Simulation summary

| compound | system | theory | remark | transition level above valence band (+1/-1) [eV] | transition level below conduction band (+1/-1) [eV] |
|---|---|---|---|---|---|
| 2H-MoS2 | F_i | r2SCAN+rVV10 with HSE06 band edges | a lower state may be missing | 0.18 | 1.30 |